First-principles data

According to DFT-LDA, V3B4 (Immm) (-1.6% biaxial strain in the (001) plane) has a calculated band gap of 0.00 eV.
At the DFT-LDA level, Ta2AsP (Imm2) (+4.5% uniaxial strain along [010]) shows a calculated band gap of 0.00 eV.
According to revPBE, Y3InN4 (yttrium indium nitride) (Cmmm) has a calculated band gap of 0.92 eV.
According to r2SCAN+rVV10, SnMoS4 (tin molybdenum sulfide) (P3m1) has a calculated band gap of 0.00 eV.